DFT results

When Al₂Ga₂TeSeS₂ [Cm] is calculated with HLE16, the threshold energy for strong absorption (10 per micrometer) is 3.312 eV, the R(589 nm) is 21.12 %, the refractive index at 589 nm is 2.701, the absorption index k at 589 nm is 0.009, the refractive index at 193 nm is 2.012 and the absorption index k at 193 nm is 2.276.
We ran rev-vdW-DF2 on CdI2-type nickel dioxide and found that its threshold energy for strong absorption (10 per micrometer) is 1.285 eV, its R(589 nm) is 54.41 %, its refractive index at 589 nm is 4.383, its absorption index k at 589 nm is 3.078, its refractive index at 193 nm is 0.921 and its absorption index k at 193 nm is 1.278.
When Na₂AgAsS₄ [Pmn2₁] is calculated with revTPSS, the threshold energy for strong absorption (10 per micrometer) is 2.281 eV, the R(589 nm) is 22.76 %, the refractive index at 589 nm is 2.821, the refractive index at 193 nm is 2.459 and the absorption index k at 193 nm is 0.947.
We ran HSE06 hybrid DFT on Cu₂TiF₆ [P3̄1m] and found that its threshold energy for strong absorption (10 per micrometer) is 2.496 eV, its R(589 nm) is 11.48 %, its refractive index at 589 nm is 2.025, its absorption index k at 589 nm is 0.000, its refractive index at 193 nm is 1.569 and its absorption index k at 193 nm is 0.042.
When Mg-site Ni in Mg₂GeO₄ (magnesium orthogermanate) [I4₁/amd] (site fraction 1/8) is calculated with mBJ, the threshold energy for strong absorption (10 per micrometer) is 6.337 eV, the R(589 nm) is 6.171 %, the refractive index at 589 nm is 1.661, the absorption index k at 589 nm is 0.000, the refractive index at 193 nm is 1.944 and the absorption index k at 193 nm is 0.169.
We ran r2SCAN+rVV10 on CaTeMoO₆ [P4̄2₁m] and found that its threshold energy for strong absorption (10 per micrometer) is 3.524 eV, its R(589 nm) is 15.47 %, its refractive index at 589 nm is 2.297, its absorption index k at 589 nm is 0.000, its refractive index at 193 nm is 2.194 and its absorption index k at 193 nm is 1.014.
We ran r2SCAN meta-GGA on Cd₂HgS₃ [Imm2] and found that its threshold energy for strong absorption (10 per micrometer) is 2.518 eV, its R(589 nm) is 21.19 %, its refractive index at 589 nm is 2.665, its absorption index k at 589 nm is 0.308, its refractive index at 193 nm is 2.284 and its absorption index k at 193 nm is 1.696.
When AgBS2 [R3c] is calculated with r2SCAN meta-GGA, the threshold energy for strong absorption (10 per micrometer) is 2.759 eV, the R(589 nm) is 20.28 %, the refractive index at 589 nm is 2.639, the absorption index k at 589 nm is 0.001, the refractive index at 193 nm is 2.212 and the absorption index k at 193 nm is 1.160.
When SrCaZnS₃ [Cmcm] is calculated with DFT (PBEsol), the threshold energy for strong absorption (10 per micrometer) is 3.637 eV, the R(589 nm) is 20.07 %, the refractive index at 589 nm is 2.623, the absorption index k at 589 nm is 0.000, the refractive index at 193 nm is 2.119 and the absorption index k at 193 nm is 1.772.
We ran r2SCAN+D3(BJ) on SnSi₃S₄Te₄ [P1] and found that its threshold energy for strong absorption (10 per micrometer) is 2.510 eV, its R(589 nm) is 25.22 %, its refractive index at 589 nm is 2.966, its absorption index k at 589 nm is 0.369, its refractive index at 193 nm is 2.099 and its absorption index k at 193 nm is 1.826.
When BaAl4O7 [Pmn21] is calculated with HLE17, the threshold energy for strong absorption (10 per micrometer) is 7.080 eV, the R(589 nm) is 5.325 %, the refractive index at 589 nm is 1.600, the absorption index k at 589 nm is 0.000, the refractive index at 193 nm is 1.900 and the absorption index k at 193 nm is 0.051.
When IrAsSe [P2₁3] is calculated with DFT (PBEsol), the threshold energy for strong absorption (10 per micrometer) is 1.977 eV, the R(589 nm) is 49.47 %, the refractive index at 589 nm is 5.644, the absorption index k at 589 nm is 0.733, the refractive index at 193 nm is 1.837 and the absorption index k at 193 nm is 2.404.
When Bi₂OS₂ [P4/nmm] is calculated with r2SCAN+D4, the threshold energy for strong absorption (10 per micrometer) is 1.644 eV, the R(589 nm) is 44.38 %, the refractive index at 589 nm is 4.290, the absorption index k at 589 nm is 1.695, the refractive index at 193 nm is 1.232 and the absorption index k at 193 nm is 2.208.
When SnBiSe₃ [R3̄] is calculated with r2SCAN0, the threshold energy for strong absorption (10 per micrometer) is 2.268 eV, the R(589 nm) is 34.19 %, the refractive index at 589 nm is 3.803, the absorption index k at 589 nm is 0.213, the refractive index at 193 nm is 1.574 and the absorption index k at 193 nm is 2.536.
When Bi₃Sb₅O₄S₈ [Imm2] is calculated with HSE12, the threshold energy for strong absorption (10 per micrometer) is 1.383 eV, the R(589 nm) is 49.08 %, the refractive index at 589 nm is 4.689, the absorption index k at 589 nm is 2.114, the refractive index at 193 nm is 1.767 and the absorption index k at 193 nm is 2.534.
When CuC₄N₆ [P4₂/mnm] is calculated with AK13, the threshold energy for strong absorption (10 per micrometer) is 5.050 eV, the R(589 nm) is 8.569 %, the refractive index at 589 nm is 1.828, the absorption index k at 589 nm is 0.004, the refractive index at 193 nm is 1.333 and the absorption index k at 193 nm is 1.923.
We ran TM on O-site S (site 1 of 2) in YGe₂TaO₈ [I4̄m2] (doped with 3.12% sulfur) and found that its threshold energy for strong absorption (10 per micrometer) is 4.029 eV, its R(589 nm) is 14.89 %, its refractive index at 589 nm is 2.257, its absorption index k at 589 nm is 0.000, its refractive index at 193 nm is 2.315 and its absorption index k at 193 nm is 0.998.
We ran HSE06 hybrid DFT on Hf₃GeO₈ [P2] and found that its threshold energy for strong absorption (10 per micrometer) is 6.327 eV, its R(589 nm) is 11.34 %, its refractive index at 589 nm is 2.016, its absorption index k at 589 nm is 0.000, its refractive index at 193 nm is 2.555 and its absorption index k at 193 nm is 0.176.
We ran DFT (PBEsol) on a neutral missing Si atom in low cristobalite (silica) (24 atoms/cell) and found that its threshold energy for strong absorption (10 per micrometer) is 1.432 eV, its R(589 nm) is 16.51 %, its refractive index at 589 nm is 1.078, its absorption index k at 589 nm is 0.920, its refractive index at 193 nm is 1.640 and its absorption index k at 193 nm is 0.020.
When neutral interstitial B in RbMgBO₃ [P2₁3] (24 atoms/cell) is calculated with r2SCAN meta-GGA, the threshold energy for strong absorption (10 per micrometer) is 5.298 eV, the R(589 nm) is 6.873 %, the refractive index at 589 nm is 1.711, the absorption index k at 589 nm is 0.003, the refractive index at 193 nm is 1.780 and the absorption index k at 193 nm is 0.256.
We ran HSE06 hybrid DFT on SrCaSb₂O₂Se₃ [Cm] and found that its threshold energy for strong absorption (10 per micrometer) is 1.775 eV, its R(589 nm) is 41.27 %, its refractive index at 589 nm is 4.263, its absorption index k at 589 nm is 1.156, its refractive index at 193 nm is 1.790 and its absorption index k at 193 nm is 1.459.
When MgAs₄ [P2₁/c] is calculated with r2SCAN+rVV10, the threshold energy for strong absorption (10 per micrometer) is 1.868 eV, the R(589 nm) is 38.46 %, the refractive index at 589 nm is 4.142, the absorption index k at 589 nm is 0.694, the refractive index at 193 nm is 1.535 and the absorption index k at 193 nm is 2.513.
When Sr3TaNbO8 [R3m] is calculated with mBEEF, the threshold energy for strong absorption (10 per micrometer) is 5.776 eV, the R(589 nm) is 9.881 %, the refractive index at 589 nm is 1.917, the absorption index k at 589 nm is 0.000, the refractive index at 193 nm is 2.497 and the absorption index k at 193 nm is 0.723.
When Sr₂TeSe₅ [Cmm2] is calculated with HSE06 hybrid DFT, the threshold energy for strong absorption (10 per micrometer) is 2.623 eV, the R(589 nm) is 29.10 %, the refractive index at 589 nm is 3.342, the absorption index k at 589 nm is 0.056, the refractive index at 193 nm is 1.903 and the absorption index k at 193 nm is 1.744.